DFT results

The (111) surface of NbMo (space group Fd-3m) was studied in DFT-r2SCAN, where its work function equals 3.60 eV.
The (100) surface of ScTa4C4 (space group I4/m) was studied in DFT-r2SCAN, where its work function equals 3.29 eV.
Within DFT-r2SCAN, the (111) face of orthorhombic TcFe4 (space group Fmmm) is found to have a work function of 4.30 eV.
Within DFT-r2SCAN, the (100) face of monoclinic Ba3PdZn2 (space group C2/m) is found to have a work function of 2.28 eV.
The (01-11) surface of Co2Ga3 (space group P-3m1) was studied in DFT-r2SCAN, where its work function equals 4.45 eV.
Within DFT-r2SCAN, the (001) face of tetragonal SrMg8Zn4 (space group I4/mmm) is found to have a work function of 3.62 eV.
Within DFT-r2SCAN, the (210) face of orthorhombic LuPdGa (space group Pnma) is found to have a work function of 3.76 eV.
The (11-2) face of triclinic MgSc6S8 (space group P-1) was studied in DFT-r2SCAN, where its work function equals 3.03 eV.
Within DFT-r2SCAN, the (0001) face of hexagonal Li3LaPd2 (space group P6/mmm) is found to have a work function of 2.82 eV.
Within DFT-r2SCAN, the (001) surface of Ba2PdCu (space group Pmmn) is found to have a work function of 1.96 eV.
Within r2SCAN+rVV10, the (10-2) face of monoclinic TiTe3 (space group P21/m) is found to have a work function of 4.60 eV.
Within DFT-r2SCAN, the (10-12) surface of Ti2TlC (space group P63/mmc) is found to have a work function of 3.35 eV.